First-principles data

## CH3OH adsorbed on Ru(0001) precovered with 2.9 CH2CHCH2 per nm², 1.02 nm² cell
rev-vdW-DF2 results
maximum C–H bond distance in the adsorbate: 1.11 Å
C–O bond length in the adsorbate: 1.43 Å
O–H bond length in the adsorbate: 0.99 Å